| Compound | System | Functional | Remark | Binding energy E_b of the gallium 2p3/2 level with respect to the vacuum level of the surface without adsorbates (calibrated to one measured line) [eV] |
|---|---|---|---|---|
| fluorinated β-Ga2O3(010) bearing 2.9 terminal and 8.7 bridging F per square nanometre | surface Ga atom (bonded to 3 F and 3 O; 1.5 Å below the adsorbate-free surface's top heavy atom) beside reacted HfCl4 (split into Cl3Hf (on F and Ga) and Cl (on Ga)), coverage 0.73 per nm² | HSE06 ΔSCF on r2SCAN+rVV10 geometries | its lab check passed, but had no case like this; the surface is metastable, as it has a lower form; its calibration, in a metal, may not carry over; other products may be lower | 1124.58 |
| clean GaN(10-10) surface | surface Ga atom (bonded to 3 N, and to O of the adsorbate; level with the adsorbate-free surface's top heavy atom; Ga-N 1.91 to 1.94 Å, Ga-adsorbate O 2.08 Å) beside intact adsorbed CO2, coverage 1.01 per nm² | r2SCAN ΔSCF on r2SCAN+rVV10 geometries | its lab check passed, but had no case like this; its calibration, in a metal, may not carry over | 1122.65 |